Calculated properties

HSE06 on r2SCAN geometries predicts that a Ga atom (bonded to 4 O at 1.83 to 1.93 Å) (the lower in coupling of 2 such) in amorphous-phase InGaZnO₄ (undefected host, quenched structure no. 3) (remark: such values missed their lab check; a learned potential made the glass) has a nuclear quadrupole coupling constant C_Q of ⁷¹Ga of 11.2 MHz.